Computed values

compound	symmetry	functional	result
cobalt hydroxide phosphate	Cc	r2SCAN	mass per unit volume 4.07 g/cm3; cohesive energy 4.89 eV atom⁻¹
MnAuIn	F-43m	r2SCAN	V/N 21.4 A^3/atom